tetragonal SnO2(100) on a tetragonal InGaP2(100) [zincblende (110)] substrate
functional: r2SCAN+rVV10
separation work: 1.17 J m-2
shortest film–substrate distance: 1.67 angstrom
interfacial dipole energy: 0.359 eV

R-3 BaSnF6(10-10) on Fm-3m CaTe(100)
functional: r2SCAN+rVV10
separation work: 0.427 J m-2
shortest film–substrate distance: 2.10 angstrom
interfacial dipole energy: 0.0689 eV

C2/m Sb2AsS2(20-1) on P21/m Bi2In4S9(001)
functional: r2SCAN+rVV10
separation work: 0.476 J m-2
shortest film–substrate distance: 3.30 angstrom
interfacial dipole energy: -0.304 eV

orthorhombic ScSi(111) on a cubic PbS(100) substrate
functional: r2SCAN+rVV10
remark: this method failed a lab check: work of separation
separation work: 1.03 J m-2

orthorhombic CdP2(010) on an orthorhombic Si2CN4(100) substrate
functional: r2SCAN+rVV10
separation work: 0.555 J m-2
shortest film–substrate distance: 2.21 angstrom
interfacial dipole energy: -0.227 eV

Fm-3m NdSb(100) on P63/mmc Lu(0001)
functional: r2SCAN+rVV10
separation work: 1.86 J m-2
shortest film–substrate distance: 2.98 angstrom
work function difference (NdSb minus Lu): 0.371 eV

Pnma BaCu2Se2(100) on Pm-3m BaSnO3(100)
functional: r2SCAN+rVV10
separation work: 1.45 J m-2
shortest film–substrate distance: 2.60 angstrom
interfacial dipole energy: 0.0801 eV

cubic HfO2(110) on an orthorhombic MoO3(100) substrate
functional: r2SCAN+rVV10
separation work: 0.688 J m-2
shortest film–substrate distance: 2.21 angstrom
interfacial dipole energy: -0.590 eV

hexagonal BN(0001) on a B1 MgO(100) substrate
functional: r2SCAN+rVV10
separation work: 0.399 J m-2
shortest film–substrate distance: 2.90 angstrom
interfacial dipole energy: -0.127 eV

P-6m2 WC(10-10) on Fm-3m TiC(100)
functional: r2SCAN+rVV10
separation work: 3.22 J m-2
shortest film–substrate distance: 1.51 angstrom
work function difference (WC minus TiC): 0.836 eV

orthorhombic Ni2Si(101) on a cubic RuAl(111) substrate
functional: r2SCAN+rVV10
separation work: 4.92 J m-2
shortest film–substrate distance: 2.33 angstrom
work function difference (Ni2Si minus RuAl): 0.368 eV

3C-Ag(111) on a hexagonal Na3As(0001) substrate
functional: r2SCAN+rVV10
remark: this method failed a lab check: work of separation
separation work: 0.677 J m-2